{"formula": "As4Ca3Cu2Ni2", "sg": "No. 164", "case": "substitutional lanthanum impurity at the calcium site (next to 6 As and 6 Cu), site fraction 1/9", "xc": "SevenNet-0 (machine-learned potential)", "energy of substitution [eV]": -0.79}
{"formula": "ordered Zr3Ga0.5Al0.5", "sg": "No. 187", "case": "neutral zirconium vacancy (site 1 of 2), simulation box of 24 atoms", "xc": "r2SCAN meta-GGA", "average nearest-neighbor outward relaxation at the defect site [Å]": -0.061, "maximum host-atom displacement [Å]": 0.275}
{"formula": "DyFe4Si2", "sg": "No. 136", "xc": "DFT (PBEsol)", "cell volume per atom [Å³/atom]": 12.8}
{"formula": "HfFe6Ga6", "sg": "Immm", "case": "neutral Hf-on-Fe antisite (site 2 of 2), 26-atom cell", "xc": "r2SCAN meta-GGA", "average nearest-neighbor outward relaxation at the defect site [Å]": 0.110, "maximum host-atom displacement [Å]": 0.183}
{"formula": "Ge8SSe2Te5", "sg": "No. 6", "case": "neutral sulfur-on-selenium antisite defect (6-fold site), simulation box of 32 atoms", "xc": "HSE06 hybrid DFT", "average nearest-neighbor outward relaxation at the defect site [Å]": -0.033, "maximum host-atom displacement [Å]": 0.074}
{"formula": "AgCu2Pt (11-20)", "sg": "No. 166", "case": "film 4.1 angstroms in thickness", "xc": "r2SCAN meta-GGA", "density of states N(E) averaged over approximately EF ± 0.2 eV [states/eV per atom]": 0.700}
{"formula": "FeCo2Ni2", "sg": "R3m", "case": "(11-20) surface, 3.7 Å film", "xc": "DFT-LDA", "workfunction [eV]": 4.40}
{"formula": "BaBiO6Os", "sg": "No. 149", "case": "neutral native oxygen interstitial, simulation box of 27 atoms", "xc": "r2SCAN meta-GGA", "density of states N(E) averaged over approximately EF ± 0.4 eV [states/eV per atom]": 0.329, "near-EF spin polarization [%]": 32.26, "M_tot per cell [μ_B]": 0.995, "largest local magnetic moment (spin contribution) [μ_B]": 0.192}